Formula; Space group; Case; Method; Remark; Result
beta-SiC; -; Pt dopant on a Si site (PtSi), μ_tot(q = +1) = 1 μB, μ_tot(q = 0) = 2 μB; r²SCAN; "the spin is unsure; the carrier changes its orbital on the way; from an extrapolated curve; such barriers missed their lab check, and real ones can be far lower"; "ΔEb for electron capture, q = +1 (classical, from potential energy curves along the configuration coordinate) 0.25 eV; classical activation energy for hole capture at charge 0, from the CC diagram 0.49 eV"
m-HfO2; -; Lu dopant on a Hf site next to an In dopant on a Hf site (LuHf–InHf), μ_tot(q = -1) = 1 μB, μ_tot(q = -2) = 0 μB, q = -1 in a metastable atomic configuration; DD-r2SCAN; "one charge is never the lowest (negative U); the pair isn't bound at some charges; the host also self-traps holes; from an extrapolated curve; such barriers missed their lab check, and real ones can be far lower"; "classical activation energy for hole capture at charge -2, from the CC diagram 0.01 eV; activation barrier for capture of a hole at charge -2, Marcus model 0.00 eV"
MgO; Fm-3m; Rh on Mg's site, net spin 1 μB at charge +2 and 0 μB at charge +1; r²SCAN; "the carrier changes its orbital on the way; from an extrapolated curve; such barriers missed their lab check, and real ones can be far lower"; "classical activation energy for hole capture at charge +1, from the CC diagram 0.16 eV; activation barrier for capture of a hole at charge +1, Marcus model 0.16 eV"
beta-Si3N4; P6_3/m, No. 176; C dopant on a Si site next to a B dopant on a Si site (CSi–BSi), μ_tot(q = +1) = 2 μB, μ_tot(q = 0) = 1 μB, q = 0 in a metastable atomic configuration; HISS; "from an extrapolated curve; such barriers missed their lab check, and real ones can be far lower"; classical activation energy for hole capture at charge 0, from the CC diagram 0.01 eV
wurtzite GaN; P6_3mc, No. 186; N self-interstitial next to an As dopant on a N site (N_i–As_N), μ_tot(q = +3) = 0 μB, μ_tot(q = +2) = 1 μB; HSE; "it has rearranged away from the named sites; one charge is never the lowest (negative U); one vibration describes it poorly; such barriers missed their lab check, and real ones can be far lower"; classical activation energy for hole capture at charge +2, from the CC diagram 0.00 eV
monoclinic ZrO2; -; C dopant on an O site (CO), oxygen site having 4 zirconium neighbours, mean distance 2.21 Å, excess of spin-up over spin-down worth 1 μB at charge -1 and 0 μB at charge -2; DD-r2SCAN; "one charge is never the lowest (negative U); such barriers missed their lab check, and real ones can be far lower"; "ΔEb for electron capture, q = -1 (classical, from potential energy curves along the configuration coordinate) 0.89 eV; Marcus barrier for electron capture in charge state -1 0.85 eV"
InGaZnO4; P2/m, No. 10; vacancy on the Ga sublattice next to Zn on the Ga site (VGa–ZnGa), ordered-cation model, N↑ − N↓ equivalent to 1 μB at q = -1 and 0 μB at q = -2; DD-r2SCAN; "one charge is never the lowest (negative U); the spin is unsure; the pair isn't bound at some charges; one vibration describes it poorly; such barriers missed their lab check, and real ones can be far lower"; "ΔEb for electron capture, q = -1 (classical, from potential energy curves along the configuration coordinate) 0.04 eV; Marcus barrier for electron capture in charge state -1 0.03 eV; activation barrier for capture of a hole at charge -2, Marcus model 0.23 eV"
zinc blende CdTe; -; Ta dopant on a Cd site (TaCd), μ_tot(q = +2) = 1 μB, μ_tot(q = +1) = 2 μB; r²SCAN; such barriers missed their lab check, and real ones can be far lower; "ΔEb for electron capture, q = +2 (classical, from potential energy curves along the configuration coordinate) 0.46 eV; Marcus barrier for electron capture in charge state +2 0.51 eV; classical activation energy for hole capture at charge +1, from the CC diagram 0.01 eV; activation barrier for capture of a hole at charge +1, Marcus model 0.01 eV"